DFT results

HSE06 gives a vacancy of Hf in monoclinic HfO2 (P21/c) (net spin 1 μB at charge -1 and 0 μB at charge -2, in a metastable form at charge -2) (remark: one charge is never the lowest (negative U); one vibration describes it poorly; the host also self-traps holes; such values missed their lab check) an emission bandwidth at 0 K for hole capture by a center of charge -2 of 0.50 eV.